SnTe (Pnma)
functional: r2SCAN+rVV10
longest Te bond length in the first coordination shell: 2.988 Å

Al6 Co1 Cu1 (P-6m2, #187)
functional: PET-OMat-S (machine-learned potential)
softest optical mode frequency at q = 0 (negative if unstable): -91.52 cm⁻¹

Mg2CdI6 (C2/m)
functional: rev-vdW-DF2
calculated direct band gap: 2.454 eV

Mo1 Ni3 Si5 (P3m1, #156)
functional: LDA
calculated electronic band gap: 0.0 eV